We ran r²SCAN on CuGaSi2N4 [Pc, #7] and found that its formation energy is -0.82 eV/atom.
When SrVO3F [P4/nmm, #129] is calculated with r²SCAN, the formation energy is -3.00 eV/atom.
We ran r²SCAN on Mn2IrPd2Be [P4/mmm, #123] and found that its formation energy is -0.43 eV/atom.
We ran r2SCAN+rVV10 on CdAlGeAs3 [P21] and found that its formation energy is -0.27 eV/atom.
We ran r2SCAN+U on blossite (Cu2V2O7) and found that its formation energy is -1.79 eV/atom.
When NaFe4Sb12 [Im-3] is calculated with r²SCAN, the formation energy is -0.02 eV/atom.
We ran r²SCAN on Al2WN4 [Fd-3m, #227] and found that its formation energy is -1.02 eV/atom.
We ran r2SCAN+rVV10 on InTaS4 [P1, #1] and found that its formation energy is -0.90 eV/atom.
We ran r²SCAN on RbN [I41/amd, #141] and found that its formation energy is -0.09 eV/atom.
We ran r2SCAN+rVV10 on SiO2 [C2/m, #12] and found that its formation energy is -3.01 eV/atom. Measurements on SiO2 (alpha, P3121) find a formation enthalpy of -910.94 kJ/mol (298 K).
When AlCr3Te6 [P-31m] is calculated with r²SCAN, the formation energy is -0.40 eV/atom.
When InRuO4 [R-3m] is calculated with r²SCAN, the formation energy is -1.17 eV/atom.
When CsSrI3 [Pnma] is calculated with r²SCAN, the formation energy is -1.89 eV/atom.
When Rh2WO7 [P21/c, #14] is calculated with r2SCAN+rVV10, the formation energy is -1.48 eV/atom.
We ran r²SCAN on Hf2Mo2N [Fd-3m, #227] and found that its formation energy is -0.77 eV/atom.
We ran r²SCAN on Ni2CrS4 [Imma] and found that its formation energy is -0.67 eV/atom.